DFT results

Calculations on the (100) surface of monoclinic K2SbBr5 [C2] (film thickness 11.8 Å) with rMGGAC yield an electron affinity of 3.5 eV.
With r2SCAN meta-GGA, we obtain for the (010) surface of monoclinic GeSiO4 [Pc] (film thickness 14.2 Å) an electron affinity of 4.8 eV.
With HSE06 hybrid DFT, we obtain for the (100) surface of tetragonal AlIn2As2Sb [I-4m2] (film thickness 10.8 Å) an electron affinity of 4.0 eV.
With r²SCAN+D3(BJ), we obtain for the (101) surface of tetragonal TiRb2Cl4Br2 [I4/mmm] (film thickness 11.7 Å) an electron affinity of 4.5 eV.